Crystal; Functional; Bond length r(Co–C) (reactant 1, reacting bond) [Å]; Mayer bond order (MBO) of the reactive Co–C bond in the first reactant; Co partial charge in the first reactant (Hirshfeld scheme) [e]; R_Al–C (reacting bond in reactant 2) [Å]; Mayer bond order of the reacting Al-C bond in the second reactant; Hirshfeld charge of the aluminum atom in the second reactant [e]
vapor-phase ligand metathesis of Co(CH2CHCH2)(CO)3 with Al(C2H5)3 giving Co(C2H5)(CO)3 and Al(CH2CHCH2)(C2H5)2; ωB97X-D3(BJ); 1.99; 1.93; -0.02; 1.96; 1.03; 0.57